First-principles data

compound & space group & system & method & remark & total magnetic moment per atom [μ_B/atom] \\
\hline
Mn$_{2}$ZnC & R-3m & (11-20) face, 5.6 Å thick layer & HSE06 & - & 1.58 \\
Fe$_{9}$Se$_{2}$S$_{6}$ & I4/mmm & - & SOGGA & - & 0.50 \\
RhMn$_{2}$NiSe$_{8}$ & C2/m & - & PBEsol & not the ground state & 0.45 \\
namansilite (NaMnSi$_{2}$O$_{6}$) & - & (001) face, 10.4 Å thick layer & r²SCAN & - & 0.40 \\
LiIrF6 & R-3 & - & LDA & - & 0.25 \\
NbNi$_{8}$ & - & (100) surface slab, thickness ≈ 11 Å, indexed as {110} in the underlying cubic cell, Cu substituted for the outermost Ni & PBEsol & - & 0.04 \\
Fe3B4 & Immm & (010) surface, 7.4 Å film & GAM & - & 0.70 \\
Sc$_{3}$RuCo$_{2}$Sn$_{3}$ & P-62m & - & BEEF-vdW & - & 0.05 \\